When Na₄SeO₅ (No. 2) is calculated with DFT-r2SCAN, the shear modulus is 36.5 GPa, the Young's modulus is 89.2 GPa, the Poisson ratio is 0.22, the density is 3.45 g/cm³, the hydrostatic bulk modulus is 53.4 GPa and the universal anisotropy index is 0.42. When MgRhGa (No. 107) is calculated with DFT-r2SCAN, the shear modulus is 52.8 GPa, the Young's modulus is 135 GPa, the Poisson ratio is 0.28, the density is 7.13 g/cm³, the hydrostatic bulk modulus is 96.2 GPa and the universal anisotropy index is 1.6. We ran DFT-r2SCAN on La₈Mg₂In (No. 12) and found that its mean Bader charge (La) is 0.39 e, its mean Bader charge (Mg) is -0.67 e and its mean Bader charge (In) is -1.78 e. When MgWRh₆ (No. 123) is calculated with DFT-r2SCAN (remark: metallic, and in good metals electrons carry most of the heat), the bulk over shear modulus is 1.80, the longitudinal sound speed is 5.89 km/s, the transverse sound speed is 3.33 km/s, the mean sound speed is 3.70 km/s, the Debye temperature is 456 K and the minimum lattice thermal conductivity is 1.2 W/(m K). We ran r²SCAN+rVV10 on Ba₂BiAs₂ (No. 71) and found that its mean Bader basin volume (Ba) is 28.1 Å³, its mean Bader basin volume (Bi) is 37.8 Å³ and its mean Bader basin volume (As) is 31.6 Å³. When Pb₃(PO₄)₂ (No. 15) is calculated with DFT-r2SCAN, the electrons per atom (filled shells, O 2p) is 5.0 and the band centre from the valence band top (filled shells, O 2p) is -2.79 eV. When RhPt3Ge2 (Pmc21) is calculated with DFT-r2SCAN, the colour CIELAB (L*) is 77, the colour CIELAB (a*) is 3, the colour CIELAB (b*) is 3 and the colour CIELAB (C*) is 4. When SrLaAg₂Ge₂ (No. 164) is calculated with DFT-r2SCAN (remark: metallic, and in good metals electrons carry most of the heat), the electronic thermal conductivity by Wiedemann Franz at 300 K is 13 W/(m K), the bulk over shear modulus is 2.11, the longitudinal sound speed is 3.89 km/s, the transverse sound speed is 2.10 km/s, the mean sound speed is 2.34 km/s, the Debye temperature is 238 K and the minimum lattice thermal conductivity is 0.53 W/(m K).